MnFe4(0001) surface (R-3m), t_film = 12.1 Å
functional: PBEsol+DMFT
long-time d-shell moment in the paramagnet (maximum over sites): 2.493 Bohr magnetons
maximum short-time (τ = 0) d-shell moment: 2.922 Bohr magnetons

RuIr3 (P-6m2), Cu_Ir defect (next to 12 Ir), 1 out of 27
functional: HSE06
N(E) within ~0.4 eV of E_F: 0.796 states/eV per atom

FeCoPd2P2 (P-4m2)
functional: AM05
N(E) within ~0.4 eV of E_F: 0.591 states/eV per atom

ScGeBiTe4 (R3m), 2D sheet, 1L
functional: rev-vdW-DF2
calculated direct band gap: 0.916 eV

Rh3Sn (Pm-3m), Zn_Sn defect, 1 out of 8
functional: r2SCAN+SOC
remark: doubtful
ΔE_sub: 0.69 eV

Mg8LaZn4 (I4/mmm), In_Zn defect (site 1 of 2), 1 out of 16
functional: HSE12s
remark: doubtful
N(E) within ~0.4 eV of E_F: 0.275 states/eV per atom

Ti4PdS8 (C2/m), V_S^{0} defect (site 2 of 3), 26-atom host supercell, chemical potentials taken from the elemental phases
functional: HSE06
remark: doubtful: it includes the strain energy of another functional's geometry
defect formation enthalpy ΔH_f: 2.58 eV

FeCuPt3Pd4 (Fmm2)
functional: r2SCAN
ΔH_f: -0.16 eV atom⁻¹

TiNiAl6(010) surface (C2/m), t_film = 9.8 Å
functional: r2SCAN
remark: doubtful: it includes the strain energy of another functional's geometry
specific surface energy: 1.45 J m-2

NbGe(001) surface (P213), t_film = 15.3 Å
functional: LDA
remark: doubtful: it includes the strain energy of another functional's geometry
specific surface energy: 1.97 J m-2

AuCuZn2 (Pmmn), Co substituting for Cu, 1 in 8
functional: r2SCAN+rVV10
N(E) within ~0.4 eV of E_F: 0.265 states/eV per atom
electron spin polarization in an energy window around E_F: -4.37 %
net spin magnetisation per cell: 1.713 Bohr magnetons
maximum local spin moment: 1.766 Bohr magnetons

ZrSHBr, V_Br^{0} defect in a sheet, 48-atom supercell
functional: HSE06
calculated E_LUMO − E_HOMO: 1.130 eV
net spin magnetisation per cell: 1 Bohr magnetons
maximum local spin moment: 0.081 Bohr magnetons

Ti4TaRu3Cu2 (Cm), neutral Ru-on-Ti antisite (site 3 of 4), 30-atom cell, from the pure elements
functional: HSE06
remark: doubtful: it includes the strain energy of another functional's geometry
defect formation enthalpy ΔH_f: 1.46 eV

Nb2W2Ge3Si5 (Pmm2), As_Ge defect (site 2 of 3), 1 out of 6
functional: vdW-DF-cx
remark: doubtful: it includes the strain energy of another functional's geometry
ΔE_sub: -0.07 eV

Au2Cu (I4/mmm)
functional: MACE-MPA-0 (machine-learned potential)
ΔH_f: -0.04 eV atom⁻¹

PdPtGe(100) surface (P4/nmm), t_film = 3.8 Å
functional: PBEsol
workfunction: 4.90 eV